Calculated properties

PBE+D3(BJ) predicts that PdNiTe4 (space group P2/m) (biaxial ε_∥ = -1.5%, (001) plane) has a maximum distance from Pd to its first-shell neighbors of 2.701 Å and a perpendicular strain ε_⊥ along the (001) normal of 1.305 %.
DFT-PBEsol predicts that PdNiSi2 (space group Pmn21) ([001] axis strained uniaxially by -1%) has a maximum distance from Pd to its first-shell neighbors of 2.801 Å and a mean strain normal to the load axis of 0.385 %.
DFT (LDA) predicts that PtPdSi2 (space group Pmn21) (-3% biaxial strain in the (001) plane) has a maximum distance from Pd to its first-shell neighbors of 2.894 Å and a perpendicular strain ε_⊥ along the (001) normal of 3.230 %.
DFT-r2SCAN predicts that Ti2PtPdSi4 (space group Pm) (at 7.5 GPa) has a maximum distance from Pd to its first-shell neighbors of 2.700 Å and a relative volume change of -4.493 %.
DFT-PBEsol gives PdAuSn8 (space group C222) (+0.8% uniaxial strain along [010]) a maximum distance from Pd to its first-shell neighbors of 2.793 Å and a mean strain normal to the load axis of -0.343 %.